According to DFT-HSE06, Si substituting for Sn (Si_Sn) in SrSnO₃ in Cmcm (1 in 6) (remark: doubtful: it includes the strain energy of another functional's geometry) has a ΔE_sub of -1.73 eV. At the rev-vdW-DF2 level, Au substituting for Pt (next to 3 Ca, 4 Pt, 3 Sn and 1 Y) in CaYPt4Sn2 in P-6m2 (1 in 16) (remark: doubtful: it includes the strain energy of another functional's geometry) shows a ΔE_sub of 0.24 eV. According to DFT (LDA), Sb substituting for Bi (Sb_Bi) in Mg₄Ag₅Bi in P4/mmm (1 in 4) (remark: doubtful: it includes the strain energy of another functional's geometry) has a ΔE_sub of 0.07 eV. At the r2SCAN+rVV10 level, Fe substituting for Hg in HgO in P3221 (1 in 12) (remark: doubtful) shows a ΔE_sub of -1.45 eV. At the MACE-MPA-0 (machine-learned potential) level, Hg substituting for Ga (Hg_Ga) in Cr₂GaC MAX phase (1 in 8) shows a ΔE_sub of 1.32 eV. According to SevenNet-l3i5 (machine-learned potential), Mg substituting for Li (Mg_Li) in LiNbO₂ in P6₃/mmc (1 in 8) has a ΔE_sub of -0.16 eV. According to MACE-MPA-0 (machine-learned potential), Te substituting for Cl (Te_Cl) (2-fold site) in H₄CdCN₂OCl₂ in P1̄ (1 in 8) (remark: doubtful: it includes the strain energy of another functional's geometry) has a ΔE_sub of 2.39 eV. At the TM level, Au substituting for Ga in chalcopyrite AgGaSe2 in I-42d (1 in 8) (remark: doubtful: it includes the strain energy of another functional's geometry) shows a ΔE_sub of 2.87 eV. At the DFT-HSE06 level, Br substituting for Se in a sheet of Zr2VSe6 (1 in 24) (remark: doubtful: it includes the strain energy of another functional's geometry) shows a ΔE_sub of -1.14 eV. According to vdW-DF-C09, Pd substituting for Al (site 3 of 3) in RuAl6 in Cmcm (1 in 24) (remark: doubtful: it includes the strain energy of another functional's geometry) has a ΔE_sub of -0.92 eV. At the DFT-PBEsol level, Cl substituting for Te (Cl_Te) in La₆IrTe₂ in P31m (1 in 6) shows a ΔE_sub of 0.48 eV. At the MACE-MPA-0 (machine-learned potential) level, Hg substituting for Al (Hg_Al) in Ta₂AlC MAX phase (1 in 8) shows a ΔE_sub of 1.37 eV. According to PET-OMAD-S (machine-learned potential), Cd substituting for Ga (Cd_Ga) in Hf₆RuGa₂ in P6̄2m (1 in 6) has a ΔE_sub of 1.33 eV. At the OFR2 level, Ag substituting for Au (next to 12 Au) in NiAu3 in P4/mmm (1 in 24) (remark: doubtful: it includes the strain energy of another functional's geometry) shows a ΔE_sub of -0.18 eV. According to DFT-HSE06, Pb substituting for In (Pb_In) (site 1 of 4) in In₄GaAl₂N₇ in Cm (1 in 8) (remark: doubtful: it includes the strain energy of another functional's geometry) has a ΔE_sub of 2.70 eV. At the HSE06+D3(BJ) level, Sb substituting for S (Sb_S) (site 1 of 3) in ordered In₀.₆₂₅Ga₀.₃₇₅Se₀.₆₂₅S₀.₃₇₅ in P3m1 (1 in 9) (remark: doubtful: it includes the strain energy of another functional's geometry) shows a ΔE_sub of 1.89 eV. At the DFT-r2SCAN level, P substituting for Ge (P_Ge) in GeSi₁₂C in R3m (1 in 4) shows a ΔE_sub of 0.03 eV. According to PBEsol+D3(BJ), Sb substituting for Ge (Sb_Ge) (next to 2 C and 2 Ge) in Ge₄SiC in I4̄m2 (1 in 20) (remark: doubtful: it includes the strain energy of another functional's geometry) has a ΔE_sub of 0.72 eV. According to DFT-r2SCAN, Hg substituting for Au (site 1 of 2) in La2Au3Ag in Fmmm (1 in 18) has a ΔE_sub of 0.42 eV. At the DFT-r2SCAN level, W substituting for Ti in Sc2TiInO in P4/mmm (1 in 6) shows a ΔE_sub of 2.19 eV. At the rVV10 level, Al substituting for Nb in 2H-NbSe2 in P63/mmc (1 in 8) (remark: doubtful: the cells may differ in a second way, such as a distortion that only some of them made, so their differences needn't come from the stated change) shows a ΔE_sub of 2.06 eV. At the DFT-r2SCAN level, In substituting for Sc (In_Sc) (14-fold site) in Sc₃Se in Pnma (1 in 24) shows a ΔE_sub of -0.02 eV. At the DFT-HSE06 level, Zn substituting for Al (Zn_Al) (site 2 of 2) in In₃GaAl₂As₆ in Pm (1 in 4) (remark: doubtful: it includes the strain energy of another functional's geometry) shows a ΔE_sub of 1.38 eV. At the vdW-DF3-opt1 level, Y substituting for Ca (Y_Ca) in CaBiO₂I in I4mm (1 in 5) shows a ΔE_sub of -0.37 eV.